Computed values

K2CdI2F2 (I4/mmm) by self-consistent phonons (a learned potential corrected by PBEsol, on DFT's structure as the potential relaxed it when warm) → atomic volume at 300 K from SCPH with a PBEsol-corrected machine-learning potential 27.44 Å³/atom, anharmonicity measure σ^A at 300 K (SCPH, structure relaxed with a PBEsol-corrected MLIP) 0.45